First-principles data

At the r2SCAN level, ScRh16Pt7 (space group Cm) shows a modulus of rigidity (G) of 130 GPa and an E-modulus of 335 GPa.
At the r2SCAN level, a (121)-oriented zeta-Fe2N-type vanadium hemicarbide surface shows an E_vac − E_F of 4.6 eV.